Calculated properties

Calculations on Cu2AuGaSe2S2 (space group P-42m) (SL with (m, n) = (2, 2)) with r2SCAN yield a ΔEf of -0.35 eV/atom. Calculations on YScAu2Cd2 (space group P4/mmm) (1 + 1 superlattice) with PET-OMat-S (machine-learned potential) yield a C44 of 28.85 GPa, a Γ-point frequency of the computational cell's topmost phonon branch of 179.4 cm^-1 and a VRH Poisson's ratio of 0.351. With r2SCAN, we obtain for Ca4NiCo3 (space group Pmm2) (remark: doubtful: it includes the strain energy of another functional's geometry) a ΔEf of 0.17 eV/atom. With r2SCAN, we obtain for ZnSnGePAs (space group P1) an a-axis lattice constant of 3.950 Å, a length of lattice vector b of 4.811 Å, a unit cell dimension c of 6.256 Å, a ρ of 5.484 g/cm3, a ⟨dNN⟩ of 2.453 Å and an average bond length from As to its 4 closest atoms of 2.574 Å. With MACE-MPA-0 (machine-learned potential), we obtain for WIrCo2 (space group Amm2) a shear modulus (VRH average) of 158.0 GPa, a Hill Young's modulus EH of 404.5 GPa, a VRH Poisson's ratio of 0.280, a vL (polycrystal) of 5.688 km/s, a polycrystalline transverse sound velocity of 3.142 km/s and a θD^el of 445.4 K. With r2SCAN, we obtain for Sc2AlGaN4 (space group Pm) (1 + 1 superlattice) a ΔEf of -1.50 eV/atom. Calculations on Na2TiAlTe4 (space group P-3m1) (2 + 2 superlattice) with PBEsol yield a theoretical band-gap energy of 0.00 eV. With HSE06, we obtain for Ni2AlSiGe2 (space group P1) a theoretical band-gap energy of 0.00 eV.